Compound; Symmetry; Functional; Result
La4Ni3Ir; Pmm2; r²SCAN; "orbital-resolved DOS at EF for La 5d (eV⁻¹ per La atom) 0.78; orbital-resolved DOS at EF for La 4f (eV⁻¹ per La atom) 0.073; orbital-resolved DOS at EF for Ni 3d (eV⁻¹ per Ni atom) 0.29; orbital-resolved DOS at EF for Ir 5d (eV⁻¹ per Ir atom) 0.23"
La8IrAg2; C2/m, no. 12; r²SCAN; "orbital-resolved DOS at EF for La 5d (eV⁻¹ per La atom) 1.06; orbital-resolved DOS at EF for La 4f (eV⁻¹ per La atom) 0.11; orbital-resolved DOS at EF for Ir 5d (eV⁻¹ per Ir atom) 0.23; orbital-resolved DOS at EF for Ag 4d (eV⁻¹ per Ag atom) 0.060"
ZrPdAs; P-62m, no. 189; r²SCAN; "orbital-resolved DOS at EF for Zr 4d (eV⁻¹ per Zr atom) 1.43; orbital-resolved DOS at EF for Pd 4d (eV⁻¹ per Pd atom) 0.29; orbital-resolved DOS at EF for As 4s (eV⁻¹ per As atom) 0.028; orbital-resolved DOS at EF for As 4p (eV⁻¹ per As atom) 0.084"
Mn2Pd6Cu; P42/mnm; r²SCAN; "orbital-resolved DOS at EF for Mn 3d (eV⁻¹ per Mn atom) 0.11; orbital-resolved DOS at EF for Pd 4d (eV⁻¹ per Pd atom) 0.30; orbital-resolved DOS at EF for Cu 3d (eV⁻¹ per Cu atom) 0.090"
Au8GaAl2; C2/m, no. 12; r²SCAN; "orbital-resolved DOS at EF for Au 5d (eV⁻¹ per Au atom) 0.063; orbital-resolved DOS at EF for Ga 4s (eV⁻¹ per Ga atom) 0.069; orbital-resolved DOS at EF for Ga 4p (eV⁻¹ per Ga atom) 0.30; orbital-resolved DOS at EF for Al 3p (eV⁻¹ per Al atom) 0.29"
CaYPd2Si4; Amm2, no. 38; r²SCAN; "orbital-resolved DOS at EF for Ca 3d (eV⁻¹ per Ca atom) 0.26; orbital-resolved DOS at EF for Y 4d (eV⁻¹ per Y atom) 0.55; orbital-resolved DOS at EF for Pd 4d (eV⁻¹ per Pd atom) 0.17; orbital-resolved DOS at EF for Si 3p (eV⁻¹ per Si atom) 0.27"
AgAu4Zn15; P4/mmm, no. 123; r²SCAN; "orbital-resolved DOS at EF for Ag 4d (eV⁻¹ per Ag atom) 0.036; orbital-resolved DOS at EF for Au 5d (eV⁻¹ per Au atom) 0.049; orbital-resolved DOS at EF for Zn 3d (eV⁻¹ per Zn atom) 0.006"
Cu4AuSi; Imma, no. 74; r²SCAN; "orbital-resolved DOS at EF for Cu 3d (eV⁻¹ per Cu atom) 0.10; orbital-resolved DOS at EF for Au 5d (eV⁻¹ per Au atom) 0.087; orbital-resolved DOS at EF for Si 3p (eV⁻¹ per Si atom) 0.37"
Sr2MgAg6; P-3m1, no. 164; r²SCAN; "orbital-resolved DOS at EF for Sr 4d (eV⁻¹ per Sr atom) 0.68; orbital-resolved DOS at EF for Ag 4d (eV⁻¹ per Ag atom) 0.039"
HfRuAl; Cmcm; r²SCAN; "orbital-resolved DOS at EF for Hf 5d (eV⁻¹ per Hf atom) 0.50; orbital-resolved DOS at EF for Ru 4d (eV⁻¹ per Ru atom) 0.41; orbital-resolved DOS at EF for Al 3p (eV⁻¹ per Al atom) 0.40"
CuGe; P6_3/mmc, no. 194; r²SCAN; "orbital-resolved DOS at EF for Cu 3d (eV⁻¹ per Cu atom) 0.11; orbital-resolved DOS at EF for Ge 4s (eV⁻¹ per Ge atom) 0.084; orbital-resolved DOS at EF for Ge 4p (eV⁻¹ per Ge atom) 0.39"
C16 Zr2Rh; -; r²SCAN; "orbital-resolved DOS at EF for Zr 4d (eV⁻¹ per Zr atom) 1.52; orbital-resolved DOS at EF for Rh 4d (eV⁻¹ per Rh atom) 0.50"
Rh4IrPt7; P-3m1, no. 164; r²SCAN; "orbital-resolved DOS at EF for Rh 4d (eV⁻¹ per Rh atom) 1.92; orbital-resolved DOS at EF for Ir 5d (eV⁻¹ per Ir atom) 1.19; orbital-resolved DOS at EF for Pt 5d (eV⁻¹ per Pt atom) 1.45"
B2 CoSi; -; r²SCAN; "orbital-resolved DOS at EF for Co 3d (eV⁻¹ per Co atom) 0.43; orbital-resolved DOS at EF for Si 3p (eV⁻¹ per Si atom) 0.069"
Ni6Cu5Zn; Immm, no. 71; r²SCAN; "orbital-resolved DOS at EF for Ni 3d (eV⁻¹ per Ni atom) 1.09; orbital-resolved DOS at EF for Cu 3d (eV⁻¹ per Cu atom) 0.27; orbital-resolved DOS at EF for Zn 3d (eV⁻¹ per Zn atom) 0.016"
Y3Sb; P4_2/n, no. 86; r²SCAN+rVV10; "orbital-resolved DOS at EF for Y 4d (eV⁻¹ per Y atom) 0.86; orbital-resolved DOS at EF for Sb 5s (eV⁻¹ per Sb atom) 0.011; orbital-resolved DOS at EF for Sb 5p (eV⁻¹ per Sb atom) 0.089"
ScRhPdGa; I-4m2, no. 119; r²SCAN; "orbital-resolved DOS at EF for Sc 3d (eV⁻¹ per Sc atom) 0.38; orbital-resolved DOS at EF for Rh 4d (eV⁻¹ per Rh atom) 0.21; orbital-resolved DOS at EF for Pd 4d (eV⁻¹ per Pd atom) 0.11; orbital-resolved DOS at EF for Ga 4s (eV⁻¹ per Ga atom) 0.020; orbital-resolved DOS at EF for Ga 4p (eV⁻¹ per Ga atom) 0.33"
CaLa2Mg5; I4/mmm, no. 139; r²SCAN; "orbital-resolved DOS at EF for Ca 3d (eV⁻¹ per Ca atom) 0.68; orbital-resolved DOS at EF for La 5d (eV⁻¹ per La atom) 1.49; orbital-resolved DOS at EF for La 4f (eV⁻¹ per La atom) 0.12"
YCuZn11; C2/m; r²SCAN; "orbital-resolved DOS at EF for Y 4d (eV⁻¹ per Y atom) 0.76; orbital-resolved DOS at EF for Cu 3d (eV⁻¹ per Cu atom) 0.069; orbital-resolved DOS at EF for Zn 3d (eV⁻¹ per Zn atom) 0.007"
AlB2-type CaSi2; P6/mmm; r²SCAN; "orbital-resolved DOS at EF for Ca 3d (eV⁻¹ per Ca atom) 0.38; orbital-resolved DOS at EF for Si 3p (eV⁻¹ per Si atom) 0.32"
Sc6Pt2C; P21/c; r²SCAN; "orbital-resolved DOS at EF for Sc 3d (eV⁻¹ per Sc atom) 0.97; orbital-resolved DOS at EF for Pt 5d (eV⁻¹ per Pt atom) 0.13; orbital-resolved DOS at EF for C 2p (eV⁻¹ per C atom) 0.085"
ZrTiRh; P4/nmm; r²SCAN; "orbital-resolved DOS at EF for Zr 4d (eV⁻¹ per Zr atom) 0.49; orbital-resolved DOS at EF for Ti 3d (eV⁻¹ per Ti atom) 0.60; orbital-resolved DOS at EF for Rh 4d (eV⁻¹ per Rh atom) 0.42"
MgCu5Ge2; P4/mmm, no. 123; r²SCAN; "orbital-resolved DOS at EF for Cu 3d (eV⁻¹ per Cu atom) 0.076; orbital-resolved DOS at EF for Ge 4s (eV⁻¹ per Ge atom) 0.052; orbital-resolved DOS at EF for Ge 4p (eV⁻¹ per Ge atom) 0.38"
SrY2Ni9; R-3m, no. 166; r²SCAN; "orbital-resolved DOS at EF for Sr 4d (eV⁻¹ per Sr atom) 0.28; orbital-resolved DOS at EF for Y 4d (eV⁻¹ per Y atom) 0.37; orbital-resolved DOS at EF for Ni 3d (eV⁻¹ per Ni atom) 0.69"
Zr3TiSn; P21/c; r²SCAN; "orbital-resolved DOS at EF for Zr 4d (eV⁻¹ per Zr atom) 0.82; orbital-resolved DOS at EF for Ti 3d (eV⁻¹ per Ti atom) 1.02; orbital-resolved DOS at EF for Sn 5s (eV⁻¹ per Sn atom) 0.016; orbital-resolved DOS at EF for Sn 5p (eV⁻¹ per Sn atom) 0.22"
La2Pd3PtSn2; P3m1, no. 156; r²SCAN; "orbital-resolved DOS at EF for La 5d (eV⁻¹ per La atom) 0.60; orbital-resolved DOS at EF for La 4f (eV⁻¹ per La atom) 0.083; orbital-resolved DOS at EF for Pd 4d (eV⁻¹ per Pd atom) 0.27; orbital-resolved DOS at EF for Pt 5d (eV⁻¹ per Pt atom) 0.24; orbital-resolved DOS at EF for Sn 5s (eV⁻¹ per Sn atom) 0.031; orbital-resolved DOS at EF for Sn 5p (eV⁻¹ per Sn atom) 0.84"
Zr2Mn3Ge; P6_3/mmc, no. 194; r²SCAN; "orbital-resolved DOS at EF for Zr 4d (eV⁻¹ per Zr atom) 0.57; orbital-resolved DOS at EF for Mn 3d (eV⁻¹ per Mn atom) 0.45; orbital-resolved DOS at EF for Ge 4s (eV⁻¹ per Ge atom) 0.011; orbital-resolved DOS at EF for Ge 4p (eV⁻¹ per Ge atom) 0.17"
TaWIr2; Pmma; r²SCAN; "orbital-resolved DOS at EF for Ta 5d (eV⁻¹ per Ta atom) 0.79; orbital-resolved DOS at EF for W 5d (eV⁻¹ per W atom) 0.60; orbital-resolved DOS at EF for Ir 5d (eV⁻¹ per Ir atom) 0.35"
Yb2CoOsO6; P-1; r²SCAN+U; "orbital-resolved DOS at EF for Yb 5d (eV⁻¹ per Yb atom) 0.039; orbital-resolved DOS at EF for Yb 4f (eV⁻¹ per Yb atom) 4.40; orbital-resolved DOS at EF for Co 3d (eV⁻¹ per Co atom) 0.018; orbital-resolved DOS at EF for Os 5d (eV⁻¹ per Os atom) 0.33; orbital-resolved DOS at EF for O 2p (eV⁻¹ per O atom) 0.050"
Zr10AlSnSb4; I422, no. 97; r²SCAN; "orbital-resolved DOS at EF for Zr 4d (eV⁻¹ per Zr atom) 0.82; orbital-resolved DOS at EF for Al 3p (eV⁻¹ per Al atom) 0.10; orbital-resolved DOS at EF for Sn 5s (eV⁻¹ per Sn atom) 0.005; orbital-resolved DOS at EF for Sn 5p (eV⁻¹ per Sn atom) 0.10; orbital-resolved DOS at EF for Sb 5s (eV⁻¹ per Sb atom) 0.009; orbital-resolved DOS at EF for Sb 5p (eV⁻¹ per Sb atom) 0.076"
ErNiGe; Pnma; r²SCAN; "orbital-resolved DOS at EF for Er 5d (eV⁻¹ per Er atom) 0.46; orbital-resolved DOS at EF for Ni 3d (eV⁻¹ per Ni atom) 0.58; orbital-resolved DOS at EF for Ge 4s (eV⁻¹ per Ge atom) 0.019; orbital-resolved DOS at EF for Ge 4p (eV⁻¹ per Ge atom) 0.39"
Ba3Mg7Zn4; C2/m, no. 12; r²SCAN; "orbital-resolved DOS at EF for Ba 5d (eV⁻¹ per Ba atom) 1.03; orbital-resolved DOS at EF for Zn 3d (eV⁻¹ per Zn atom) 0.004"